The (001) surface of tetragonal BaO2 (I4/mmm) was studied in the study of adsorption in HSE06+D4 (starting from r2SCAN's structures), where its HSE06+D4 adsorption energy of fluorine equals 0.689 eV.

The (111) surface plane of calcium aluminum oxide Ca6Al2O (C2/m, no. 12) was studied in the study of adsorption in HSE06+D4 (starting from r2SCAN's structures), where its HSE06+D4 adsorption energy of fluorine equals -2.999 eV.